DFT results

[r2SCAN] Si-terminated fluorite CoSi2(111) / about 5 Å of melt-quenched TaN / Si-terminated fluorite CoSi2(111) junction, energy minimum of 3 small configurations, bottom-up stacking, close-packed rows parallel, lead orientations aligned (remark: this method missed its lab check; a learned potential made the glass; the film has reacted with the leads): unrelaxed work of separation at the weakest rigid cut = 3.37 J/m2, relaxed work of separation at the weakest unrelaxed cut = 2.41 J/m2, rigid work of separation (between the lower CoSi2 and the TaN) = 3.37 J/m², rigid work of separation (between the TaN and the upper CoSi2) = 4.10 J/m²
[PBEsol] CsCl-type RuAl(110) / about 10 Å of melt-quenched Ti3SiN4 / CsCl-type RuAl(110) junction, min. energy over 3 small samples, stack read from bottom to top, orientation relationship: close-packed rows parallel (remark: the same calculation in r2SCAN missed its lab check; a learned potential made the glass): unrelaxed work of separation at the weakest rigid cut = 4.28 J/m2, relaxed work of separation at the weakest unrelaxed cut = 3.13 J/m2, rigid work of separation (between the lower RuAl and the Ti3SiN4) = 4.28 J/m², rigid work of separation (between the Ti3SiN4 and the upper RuAl) = 4.60 J/m²
[PBEsol on rescaled r2SCAN geometries] zirconium(IV) carbide [Fm3̄m], cleavage along the (211) plane, a cut that shares one atomic plane's atoms between the two sides, with C outermost on one side and Zr on the other (remark: not checked against measurements; may be of another magnetic state; this cut was chosen for its relaxed work, and a flat one may break fewer bonds): ideal work of separation W_sep to create two unrelaxed surfaces = 9.28 J/m2, maximum traction under rigid separation (estimated at the r2SCAN peak-traction opening) = 53.4 GPa
[r2SCAN] the fcc Ir(111) / about 10 Å of melt-quenched TiN / fcc Ir(111) junction, mean of 3 small samples, listed from the bottom up, close-packed rows parallel, the two leads aligned (remark: this method missed its lab check; a learned potential made the glass; the film is partly ordered): unrelaxed work of separation at the weakest rigid cut = 3.99 J/m2, relaxed work of separation at the weakest unrelaxed cut = 3.12 J/m2
[r2SCAN] the Al-terminated θ-CuAl2(110) / about 10 Å of melt-quenched TiN / Al-terminated θ-CuAl2(110) junction, mean of 3 small samples, listed from the bottom up, close-packed rows parallel (remark: this method missed its lab check; a learned potential made the glass): unrelaxed work of separation at the weakest rigid cut = 2.34 J/m2, relaxed work of separation at the weakest unrelaxed cut = 1.82 J/m2
[r2SCAN] Mo/TaN/Mo via interface, bcc (110) on both sides, with ≈20 Å of melt-quenched TaN, mean across 3 small structures, listed from the bottom, parallel close-packed rows (remark: this method missed its lab check; a learned potential made the glass; it has moments that may be an artifact): unrelaxed work of separation at the weakest rigid cut = 4.71 J/m2, relaxed work of separation at the weakest unrelaxed cut = 2.89 J/m2
[PBEsol] Mo/Ta₃SiN₂/Mo via interface, bcc (110) on both sides, with ≈10 Å of melt-quenched Ta₃SiN₂, min. energy over 3 small samples, stack read from bottom to top, orientation relationship: close-packed rows parallel (remark: the same calculation in r2SCAN missed its lab check; a learned potential made the glass): unrelaxed work of separation at the weakest rigid cut = 5.23 J/m2, relaxed work of separation at the weakest unrelaxed cut = 3.54 J/m2, rigid work of separation between the lower Mo and the Ta₃SiN₂ = 5.62 J/m2, W_sep (rigid), Ta₃SiN₂ to upper Mo = 5.62 J/m2
[RPBE] fcc Ir(111) / ≈10 Å melt-quenched a-TaN / fcc Ir(111), energy minimum of 3 small configurations, bottom-up stacking, close-packed rows parallel, lead orientations aligned (remark: the same calculation in r2SCAN missed its lab check; a learned potential made the glass; the film is partly ordered): unrelaxed work of separation at the weakest rigid cut = 2.98 J/m2, relaxed work of separation at the weakest unrelaxed cut = 2.78 J/m2, rigid work of separation between the lower Ir and the TaN = 5.84 J/m2, W_sep (rigid), TaN to upper Ir = 5.89 J/m2
[PBEsol] the fcc Rh(111) / about 10 Å of melt-quenched W2C / fcc Rh(111) junction, the lowest in energy of 3 small samples, listed from the bottom up, close-packed rows parallel, the two leads aligned (remark: the same calculation in r2SCAN missed its lab check; a learned potential made the glass): unrelaxed work of separation at the weakest rigid cut = 4.11 J/m2, relaxed work of separation at the weakest unrelaxed cut = 3.57 J/m2, rigid work of separation between the lower Rh and the W₂C = 5.77 J/m2, W_sep (rigid), W₂C to upper Rh = 5.62 J/m2
[PBEsol] hcp Ru(0001) / about 10 Å of melt-quenched TaN / fcc Cu(111) junction, the lowest in energy of 3 small samples, listed from the bottom up, matched at 12:13 surface cells, strained by up to 1.4%, each crystal's close-packed rows turned from the last one's by 16° (remark: the same calculation in r2SCAN missed its lab check; a learned potential made the glass): unrelaxed work of separation at the weakest rigid cut = 2.92 J/m2, relaxed work of separation at the weakest unrelaxed cut = 2.44 J/m2, rigid work of separation between the lower Ru and the TaN = 5.85 J/m2, W_sep (rigid), TaN to upper Cu = 2.92 J/m2
[r2SCAN] Mo/Ti₃SiN₄/Mo via interface, bcc (110) on both sides, with ≈10 Å of melt-quenched Ti₃SiN₄, mean across 3 small structures, listed from the bottom, parallel close-packed rows (remark: this method missed its lab check; a learned potential made the glass): unrelaxed work of separation at the weakest rigid cut = 4.15 J/m2, relaxed work of separation at the weakest unrelaxed cut = 2.63 J/m2
[r2SCAN] hcp Ru(0001) / ~7 Å melt-quenched RuO₂ / hcp Ru(0001) junction, mean across 3 small structures, listed from the bottom, parallel close-packed rows (remark: this method missed its lab check; a learned potential made the glass; the film has reacted with the leads): unrelaxed work of separation at the weakest rigid cut = 2.48 J/m2, relaxed work of separation at the weakest unrelaxed cut = 1.81 J/m2